formula; symmetry; case; method; DOS near EF (about ±0.4 eV) [states/eV per atom]
NiIrV6; Pm-3; substitutional cobalt on the nickel site, substitution level 1/4; DFT (PBEsol); 0.990
Pt3Mo8W; P2/m; neutral platinum-on-molybdenum antisite (site 5 of 5), supercell of 24 atoms; hybrid DFT (HSE06); 0.602